Relaxed structures from a DFT study of Al at the coincidence interface of Ir(111) with bcc Ta(110)

They can include metastable forms and reference structures, such as a clean host or a free molecule. Learned potentials proposed many of the starting structures, and made any amorphous part.

A periodic cell (Ir72Ta40), relaxed in r2SCAN with the first 22 atoms held:
112
Lattice="-4.078 7.0634 0 -6.7967 -7.0634 0 -0.947 -0.6161 22.7645" pbc="T T T"
Ta -8.378 -6.227 19.543
Ta -6.576 -2.019 19.515
Ta -7.019 0.836 19.543
Ta -5.216 5.044 19.515
Ta -5.884 -4.932 19.557
Ta -8.95 -3.5 19.553
Ta -9.434 -0.747 19.55
Ta -3.997 -0.747 19.55
Ta -4.524 2.131 19.557
Ta -7.591 3.563 19.553
Ir -7.077 -4.745 21.827
Ir -8.327 -2.372 21.829
Ir -5.56 -2.445 21.777
Ir -2.89 -2.372 21.829
Ir -2.92 2.25 21.818
Ir -8.357 2.25 21.818
Ir -5.717 2.318 21.827
Ir -4.201 4.618 21.777
Ir -7.022 -0.145 21.869
Ir -1.585 -0.145 21.869
Ir -9.772 0.006 21.919
Ir -4.335 0.006 21.919
Ir -7.433 -4.964 1.343
Ir -8.76 -2.609 1.338
Ir -6.054 -2.577 1.313
Ir -3.322 -2.609 1.338
Ir -10.138 -0.253 1.339
Ir -4.701 -0.253 1.339
Ir -6.074 2.1 1.343
Ir -4.695 4.486 1.313
Ir -7.453 -0.216 1.355
Ir -2.015 -0.216 1.356
Ir -8.808 2.152 1.359
Ir -3.37 2.152 1.359
Ir -6.073 -5.732 3.552
Ir -7.417 -3.376 3.55
Ir -4.705 -3.361 3.554
Ir -8.787 -1.027 3.551
Ir -6.071 -1.02 3.55
Ir -3.35 -1.027 3.551
Ir -7.434 1.338 3.555
Ir -4.713 1.331 3.552
Ir -1.997 1.338 3.555
Ir -6.057 3.687 3.551
Ir -3.346 3.702 3.554
Ir -4.712 6.044 3.55
Ir -7.438 -6.514 5.768
Ir -8.783 -4.158 5.766
Ir -6.061 -4.165 5.763
Ir -10.146 -1.8 5.766
Ir -7.425 -1.806 5.767
Ir -4.708 -1.8 5.766
Ir -1.987 -1.806 5.768
Ir -8.79 0.535 5.765
Ir -6.079 0.55 5.768
Ir -3.353 0.535 5.765
Ir -7.423 2.905 5.766
Ir -4.702 2.899 5.763
Ir -7.422 -4.927 7.976
Ir -8.794 -2.574 7.978
Ir -6.043 -2.611 7.961
Ir -3.357 -2.574 7.978
Ir -10.174 -0.217 7.979
Ir -7.441 -0.248 8.005
Ir -4.737 -0.217 7.98
Ir -2.004 -0.248 8.005
Ir -8.767 2.085 7.96
Ir -6.063 2.136 7.976
Ir -3.329 2.085 7.96
Ir -4.683 4.452 7.961
Ir -4.671 -3.447 10.163
Ir -7.42 -3.301 10.209
Ir -3.311 3.617 10.163
Ir -6.06 3.763 10.21
Ir -6.085 -5.693 10.268
Ir -6.114 -1.07 10.251
Ir -8.88 -1 10.296
Ir -3.443 -1 10.296
Ir -7.365 1.303 10.267
Ir -1.928 1.303 10.267
Ir -4.726 1.37 10.269
Ir -4.754 5.993 10.251
Ta -7.433 -4.278 12.54
Ta -5.02 -2.693 12.532
Ta -10.948 0.059 12.53
Ta -5.511 0.06 12.53
Ta -8.572 1.493 12.529
Ta -3.135 1.493 12.529
Ta -6.074 2.785 12.54
Ta -3.662 4.37 12.532
Ta -7.881 -1.424 12.565
Ta -2.444 -1.423 12.565
Ta -5.935 -4.904 14.889
Ta -8.934 -3.486 14.861
Ta -6.472 -2.082 14.893
Ta -9.456 -0.662 14.899
Ta -4.019 -0.662 14.899
Ta -7.035 0.757 14.89
Ta -1.597 0.757 14.89
Ta -4.576 2.159 14.889
Ta -7.574 3.578 14.861
Ta -5.113 4.982 14.894
Ta -7.421 -4.198 17.194
Ta -5 -2.779 17.182
Ta -7.984 -1.36 17.188
Ta -2.546 -1.36 17.189
Ta -10.959 0.044 17.222
Ta -5.522 0.044 17.222
Ta -8.521 1.463 17.195
Ta -3.083 1.463 17.195
Ta -6.062 2.865 17.195
Ta -3.64 4.284 17.183

A slab (Ir72Ta40), relaxed in r2SCAN with the first 22 atoms held:
112
Lattice="-4.078 7.0634 0 -6.7967 -7.0634 0 0 0 33.3" pbc="T T F"
Ta -5.884 -4.932 13.444
Ta -3.513 -3.5 13.44
Ta -6.576 -2.019 13.402
Ta -9.434 -0.747 13.437
Ta -3.997 -0.747 13.437
Ta -7.019 0.836 13.43
Ta -1.581 0.836 13.43
Ta -4.524 2.131 13.444
Ta -2.153 3.563 13.44
Ta -5.216 5.044 13.402
Ir -7.077 -4.745 15.714
Ir -8.327 -2.372 15.716
Ir -5.56 -2.445 15.664
Ir -2.89 -2.372 15.716
Ir -2.92 2.25 15.705
Ir -8.357 2.25 15.705
Ir -5.717 2.318 15.714
Ir -4.201 4.618 15.664
Ir -7.022 -0.145 15.756
Ir -1.585 -0.145 15.756
Ir -9.772 0.006 15.806
Ir -4.335 0.006 15.806
Ta -7.439 -4.193 6.504
Ta -4.983 -2.781 6.502
Ta -7.978 -1.368 6.506
Ta -2.541 -1.368 6.506
Ta -5.534 0.044 6.504
Ta -0.097 0.044 6.504
Ta -8.525 1.454 6.51
Ta -3.087 1.454 6.51
Ta -6.08 2.87 6.504
Ta -3.624 4.282 6.502
Ta -3.495 -3.488 8.745
Ta -2.136 3.575 8.745
Ta -5.939 -4.9 8.756
Ta -6.486 -2.077 8.753
Ta -9.477 -0.661 8.752
Ta -4.04 -0.661 8.752
Ta -7.023 0.75 8.756
Ta -1.586 0.75 8.755
Ta -4.579 2.164 8.756
Ta -5.127 4.986 8.753
Ta -7.417 -4.2 11.082
Ta -5.003 -2.777 11.066
Ta -7.987 -1.365 11.079
Ta -2.55 -1.365 11.079
Ta -5.527 0.04 11.103
Ta -0.089 0.04 11.103
Ta -8.524 1.461 11.088
Ta -3.086 1.461 11.088
Ta -6.057 2.863 11.082
Ta -3.644 4.287 11.066
Ir -5.674 -5.524 18.011
Ir -7 -3.191 17.967
Ir -4.269 -3.219 17.99
Ir -5.647 -0.862 17.995
Ir -8.398 -0.828 18.009
Ir -2.961 -0.828 18.01
Ir -7.021 1.488 17.994
Ir -4.315 1.539 18.011
Ir -1.583 1.488 17.994
Ir -2.909 3.844 17.99
Ir -5.64 3.873 17.967
Ir -4.288 6.202 17.995
Ir -7.016 -6.34 20.205
Ir -8.362 -3.983 20.204
Ir -5.649 -3.972 20.206
Ir -9.732 -1.636 20.206
Ir -7.015 -1.63 20.208
Ir -4.295 -1.636 20.206
Ir -1.578 -1.63 20.208
Ir -8.379 0.728 20.206
Ir -5.657 0.723 20.205
Ir -2.941 0.728 20.206
Ir -7.003 3.08 20.204
Ir -4.29 3.091 20.206
Ir -7.012 -4.766 22.427
Ir -8.371 -2.414 22.435
Ir -5.651 -2.414 22.432
Ir -2.933 -2.414 22.435
Ir -9.729 -0.058 22.431
Ir -7.011 -0.057 22.432
Ir -4.292 -0.058 22.431
Ir -1.573 -0.057 22.432
Ir -8.369 2.296 22.431
Ir -5.653 2.297 22.427
Ir -2.931 2.296 22.431
Ir -4.291 4.649 22.432
Ir -5.652 -5.552 24.639
Ir -7.01 -3.198 24.64
Ir -4.291 -3.198 24.642
Ir -8.372 -0.844 24.64
Ir -5.651 -0.844 24.641
Ir -2.934 -0.844 24.64
Ir -7.011 1.51 24.638
Ir -4.292 1.512 24.639
Ir -1.573 1.51 24.638
Ir -5.651 3.865 24.64
Ir -2.932 3.865 24.642
Ir -4.292 6.219 24.641
Ir -7.012 -6.334 26.81
Ir -8.372 -3.983 26.811
Ir -5.653 -3.982 26.811
Ir -9.732 -1.626 26.811
Ir -7.013 -1.628 26.811
Ir -4.295 -1.626 26.811
Ir -1.575 -1.628 26.811
Ir -8.369 0.727 26.81
Ir -5.653 0.729 26.81
Ir -2.932 0.727 26.81
Ir -7.012 3.081 26.811
Ir -4.294 3.082 26.811
